Computed values

When the gas-phase ion-pair formation e⁻ + CoH(cod) → Co(cod)⁺ + H⁻ + e⁻ (cod: 1,5-cyclooctadiene) is calculated with B2GP-PLYP-D3(BJ)//ωB97X-D3(BJ) (remark: not checked against measurements; a ground state's spin is unsure; spin-contaminated; an electronic state is unsure), the thermodynamic threshold (T = 0 K) is 6.66 eV.
We ran CCSD(T)//ωB97X-D3(BJ) on the gas-phase dissociative electron attachment e⁻ + SiMe3(nBu) → SiMe2(nBu)⁻ + CH3 (remark: not checked against measurements) and found that its thermodynamic threshold (T = 0 K) is 2.95 eV.
When the gas-phase dissociative ionization e⁻ + Al(CH2Ph)Cl2 → Al(CH2Ph)Cl⁺ (rearranged) + Cl + 2 e⁻ is calculated with CCSD(T)//ωB97X-D3(BJ) (remark: not checked against measurements), the thermodynamic threshold (T = 0 K) is 11.51 eV.
We ran CCSD(T)//ωB97X-D3(BJ) on the gas-phase dissociative electron attachment e⁻ + Nb(O)HEt2 → Nb(O)HEt + C2H5⁻ (remark: not checked against measurements; some of this molecule's thresholds have a large triples correction) and found that its thermodynamic threshold (T = 0 K) is 3.13 eV.
When the gas-phase dissociative ionization e⁻ + Si(OMe)2(OiPr) → Si(OMe)(OiPr)⁺ + OCH3 + 2 e⁻ is calculated with CCSD(T)//ωB97X-D3(BJ) (remark: not checked against measurements), the thermodynamic threshold (T = 0 K) is 11.25 eV.
When the gas-phase dissociative ionization e⁻ + Zr(NCO)(NMe2)3 → Zr(NMe2)3 + NCO⁺ + 2 e⁻ is calculated with r²SCAN-D4//ωB97X-D3(BJ) (remark: not checked against measurements), the thermodynamic threshold (T = 0 K) is 17.04 eV.
When the gas-phase dissociative ionization e⁻ + WCl5(OSiMe3) → WCl4(OSiMe3) + Cl⁺ + 2 e⁻ is calculated with ωB97M-V//ωB97X-D3(BJ) (remark: not checked against measurements), the thermodynamic threshold (T = 0 K) is 14.96 eV.
When the gas-phase ion-pair formation e⁻ + SeH(OSiMe3) → Se(OSiMe3)⁺ + H⁻ + e⁻ is calculated with PBE0-D3(BJ)//ωB97X-D3(BJ) (remark: not checked against measurements), the thermodynamic threshold (T = 0 K) is 10.26 eV.
When the gas-phase dissociative electron attachment e⁻ + Mg(NEt2)(OH) → Mg(NEt2)⁻ + OH is calculated with CCSD(T)//ωB97X-D3(BJ) (remark: not checked against measurements), the thermodynamic threshold (T = 0 K) is 3.70 eV.
We ran CCSD(T)//ωB97X-D3(BJ) on the gas-phase dissociative electron attachment e⁻ + PtBr2(CO)2 → PtBr(CO)2 + Br⁻ (remark: not checked against measurements) and found that its thermodynamic threshold (T = 0 K) is -0.39 eV.
When the gas-phase ion-pair formation e⁻ + Y(NH2)(NEtMe)2 → Y(NEtMe)2⁺ (rearranged) + NH2⁻ + e⁻ is calculated with r²SCAN-D4//ωB97X-D3(BJ) (remark: not checked against measurements), the thermodynamic threshold (T = 0 K) is 8.26 eV.
When the gas-phase ion-pair formation e⁻ + RuH(iPr-amd)(CO)2 → RuH(CO)2⁻ + iPr-amd⁺ (rearranged) + e⁻ (iPr-amd: N,N'-diisopropylacetamidinato) is calculated with B2GP-PLYP-D3(BJ)//ωB97X-D3(BJ) (remark: not checked against measurements), the thermodynamic threshold (T = 0 K) is 7.88 eV.
When dissociative ionization of gaseous Mn(SiH3)(CO)4 by electron impact to give Mn(CO)4 + SiH3⁺ + 2 e⁻ is calculated with B2GP-PLYP-D3(BJ)//ωB97X-D3(BJ) (remark: not checked against measurements; a ground state's spin is unsure; spin-contaminated), the thermodynamic threshold (T = 0 K) is 11.04 eV.
When the gas-phase ion-pair formation e⁻ + Pt(MeCp)HMe2 → Pt(MeCp)HMe⁺ + CH3⁻ + e⁻ is calculated with PBE0-D3(BJ)//ωB97X-D3(BJ) (remark: not checked against measurements), the thermodynamic threshold (T = 0 K) is 9.19 eV.
We ran ωB97M-V//ωB97X-D3(BJ) on the gas-phase ion-pair formation e⁻ + Hf(OMe)4(py) → Hf(OMe)4⁻ + pyridine⁺ + e⁻ (py: pyridine) (remark: not checked against measurements) and found that its thermodynamic threshold (T = 0 K) is 10.57 eV.
When the gas-phase dissociative ionization e⁻ + La(NH2)(OEt)2 → La(NH2)(OEt)⁺ + OEt + 2 e⁻ is calculated with CCSD(T)//ωB97X-D3(BJ) (remark: not checked against measurements; a structure keeps a stray imaginary mode), the thermodynamic threshold (T = 0 K) is 9.50 eV.
We ran B2GP-PLYP-D3(BJ)//ωB97X-D3(BJ) on the gas-phase dissociative electron attachment e⁻ + MgCp(CF3) → Mg(CF3)⁻ + Cp (remark: not checked against measurements) and found that its thermodynamic threshold (T = 0 K) is 2.15 eV.
We ran ωB97M-V//ωB97X-D3(BJ) on gas-phase dissociative attachment (e + Cr(CO)5(NH3) → CO + Cr(CO)4(NH3)⁻) (remark: not checked against measurements) and found that its thermodynamic threshold (T = 0 K) is 0.47 eV.
When e + WCl4Br → Br + WCl4+ + 2e (dissociative ionization, gas phase) is calculated with CCSD(T)//ωB97X-D3(BJ) (remark: not checked against measurements; some of this molecule's thresholds have a large triples correction), the thermodynamic threshold (T = 0 K) is 10.24 eV.
When the gas-phase ion-pair formation e⁻ + SiMe2(OtBu) → SiMe(OtBu)⁺ + CH3⁻ + e⁻ is calculated with CCSD(T)//ωB97X-D3(BJ) (remark: not checked against measurements), the thermodynamic threshold (T = 0 K) is 9.78 eV.
We ran ωB97M-V//ωB97X-D3(BJ) on the gas-phase dissociative ionization e⁻ + Zr(NH2)2(NMe2) → Zr(NH2)2 + NMe2⁺ (rearranged) + 2 e⁻ (remark: not checked against measurements; a ground state's spin is unsure; spin-contaminated) and found that its thermodynamic threshold (T = 0 K) is 9.71 eV.
When the gas-phase dissociative ionization e⁻ + IrCp(NCMe) → Ir(NCMe) + Cp⁺ + 2 e⁻ (NCMe: acetonitrile) is calculated with r²SCAN-D4//ωB97X-D3(BJ) (remark: not checked against measurements), the thermodynamic threshold (T = 0 K) is 12.91 eV.
We ran CCSD(T)//ωB97X-D3(BJ) on the ionizing collision of an electron with a free TaFCl4 molecule producing TaCl4 + F⁺ + 2e (remark: not checked against measurements) and found that its thermodynamic threshold (T = 0 K) is 22.69 eV.
We ran ωB97M-V//ωB97X-D3(BJ) on the gas-phase dissociative ionization e⁻ + La(NMe2)3 → La(NMe2)2⁺ + NMe2 + 2 e⁻ (remark: not checked against measurements) and found that its thermodynamic threshold (T = 0 K) is 8.00 eV.